DFT results

We ran optB88-vdW on neutral platinum on the aluminum site in orthorhombic AlPtCa (Pbcm) (supercell size: 24 atoms, reference: pure elements) (remark: doubtful: it includes the strain energy of another functional's geometry) and found that its energy of formation is 0.28 eV.

We ran PET-OMat-S (machine-learned potential) on the neutral sulfur vacancy in rhombohedral Y8GeSe3S3 (R-3m) (supercell size: 30 atoms, reference: pure elements) and found that its energy of formation is 4.34 eV.

When silicon-site indium in tetragonal HfCo2Si2 (I4/mmm) (1-in-10 replacement) is calculated with r²SCAN, the DOS within ~0.4 eV of E_F is 0.506 states/eV per atom.

We ran MACE-MPA-0 (machine-learned potential) on tetragonal PbZr2O2 (I4/mmm) and found that its stiffness matrix element C44 is 31.55 GPa and its VRH Poisson's ratio is 0.358.

We ran HSE on monoclinic Al3Ga3N5P (Cm) and found that its calculated largest energy gap near the Fermi level is 0.921 eV and its calculated electronic gap between occupied and empty levels is 0.921 eV.

When bismuth-site antimony in tetragonal Bi2Sc2La2P (I4/mmm) (1-in-10 replacement) is calculated with PET-OMat-S (machine-learned potential), the substitution energy E_sub is -0.44 eV.

When the monoclinic CuNbTe2 (001) surface (P21/m) (20.6 Å slab) is calculated with r²SCAN, the surface energy per unit area is 0.54 J m-2.

When monoclinic HgCdGeTe4 (C2) is calculated with r²SCAN, the electron effective mass is 0.14 m0.

We ran PBEsol+D3 on a neutral Al vacancy (next to 4 As) in In3Al3P2As4 (C222) (24-atom cell, from the pure elements) (remark: doubtful: it includes the strain energy of another functional's geometry) and found that its energy of formation is 3.76 eV.

We ran GGA-PBEsol on the hexagonal CrTiAs (10-10) surface (P-62m) (5.7 Å slab) and found that its mean nearest-neighbour (NN) spacing is 2.469 Å, its film thickness t from the outermost nuclear positions is 4.101 Å and its shortest interatomic distance d_min is 2.380 Å.

When the monoclinic IrScO4 (010) surface (P21/c) (7.6 Å slab) is calculated with HISS+SOC, the ionization potential is 7.68 eV.

When La6PtMg2 (P-62m) is calculated with MS-B86bl, the DOS within ~0.4 eV of E_F is 1.134 states/eV per atom.

We ran r2SCAN+SOC on gold-site copper in tetragonal AuCo2Hf5 (I4/mcm) (1-in-4 replacement) and found that its substitution energy E_sub is 1.26 eV.

When monoclinic Sn2Ag4Au3 (C2/m) is calculated with GGA-PBEsol, the heat of formation is -0.08 eV atom⁻¹.

We ran HSE on tetragonal SnTiBa2O6 (P4/mmm) and found that its volume is 13.3 Å^3/atom.

When the tetragonal MnAuCs2Br6 (100) surface (I4/mmm) (11.6 Å slab) is calculated with r²SCAN, the net magnetization is 0.40 μB/atom.

When Nb substituting for Sn in fluorite-type PtSn2 (Fm-3m) (1 in 16) is calculated with optB88-vdW, the DOS within ~0.4 eV of E_F is 0.435 states/eV per atom.

We ran WC on mercury-site zinc (site 3 of 5) in triclinic Hg5CdTe6 (P1) (1-in-10 replacement) (remark: doubtful: it includes the strain energy of another functional's geometry) and found that its substitution energy E_sub is -0.18 eV.

When the (100) surface of MoIr8 (I4/mmm) (4.1 Å film) is calculated with PBEsol+DMFT, the max. long-lived d moment (PM state) is 0.080 μ_B, the max. instantaneous d moment is 1.768 μ_B and the mass enhancement factor is 1.013.

When the (010) surface of Mg2Cu (Fddd) (6.7 Å film) is calculated with r²SCAN, the surface energy per unit area is 1.11 J m-2.

We ran HSE12s on the orthorhombic SnAu3Mg2Sr3 (010) surface (Amm2) (20.2 Å slab) and found that its workfunction is 2.84 eV.

We ran optPBE-vdW on the neutral titanium vacancy (site 4 of 4) in trigonal ordered Hf0.5Ti4.5Ge3 (P312) (calculated in a cell of 32 atoms) and found that its DOS within ~0.4 eV of E_F is 0.801 states/eV per atom.

When the (101) surface of Zr2N2O (I4/mmm) (7.5 Å film) is calculated with HSE, the surface energy per unit area is 1.02 J m-2.

We ran vdW-DF3-opt1 on W substituting for Mo (site 2 of 3) in Mo5Ir4Rh (P4/mmm) (20% W) and found that its DOS within ~0.4 eV of E_F is 0.618 states/eV per atom.

When vanadium-site yttrium in B2 RuV (1-in-16 replacement) is calculated with r²SCAN, the cell parameter a is 3.015 Å, the ⟨d_NN⟩ (dopant site, 8-fold coordination) is 2.765 Å and the ΔV/V (per-atom volumes) is 2.890 %.

We ran GGA-PBEsol on a neutral Se-on-S antisite (next to 6 Cd) in Cd7SnS2Se6 (P1) (32-atom cell) and found that its DOS within ~0.4 eV of E_F is 0.136 states/eV per atom.

When a neutral hydrogen interstitial in orthorhombic Hf4BN2 (Cmcm) (calculated in a cell of 42 atoms) is calculated with r²SCAN, the largest displacement of a host atom is 0.045 Å.

When the tetragonal PdLaMgSi2 (100) surface (I-4m2) (12.5 Å slab) is calculated with r2SCAN+D3(BJ)-ATM+SOC (remark: doubtful), the DOS within ~0.2 eV of E_F is 0.325 states/eV per atom.

When the neutral aluminum vacancy (7-fold site) in monoclinic Al7Cu2Y2Ca (C2/m) (calculated in a cell of 36 atoms) is calculated with HSEsol, the DOS within ~0.4 eV of E_F is 0.359 states/eV per atom.

When tetragonal Ir2Ti2Y (I4/mmm) is calculated with SevenNet-l3i5 (machine-learned potential) (remark: doubtful: it relaxed to a cell whose proportions differ from the given one's by over 8%), the G_Hill is 11.70 GPa, the Hill Young's modulus E_H is 34.11 GPa, the stiffness matrix element C11 is 140.7 GPa, the stiffness matrix element C12 is 121.5 GPa, the stiffness matrix element C13 is 154.6 GPa and the stiffness matrix element C33 is 217.1 GPa.

We ran rev-vdW-DF2 on bromine-site selenium in trigonal VHfBr6 (P-31m) (1-in-18 replacement) and found that its calculated electronic gap between occupied and empty levels is 0.080 eV.

We ran r2SCAN+rVV10 on selenium-site phosphorus (next to 3 Cu and 1 Mn) in tetragonal WMnCu6Se8 (P-4m2) (1-in-16 replacement) and found that its calculated electronic gap between occupied and empty levels is 0.000 eV.